Calculations on Al on Si's site next to Al on Si's site in diamond cubic Si (space group Fd-3m) (net spin 1 μB at charge -1 and 0 μB at charge -2) with HSE06 (remark: the pair isn't bound at some charges; such values missed their lab check) yield a free-to-bound emission linewidth at 0 K (hole capture in charge state -2) of 0.17 eV. With r2SCAN, we obtain for Mo on Ti's site in rutile TiO2 (space group P42/mnm) (net spin 1 μB at charge +1 and 2 μB at charge 0) (remark: depends on the cell's size; the host also self-traps holes; such values missed their lab check) a free-to-bound emission linewidth at 0 K (hole capture in charge state 0) of 0.43 eV.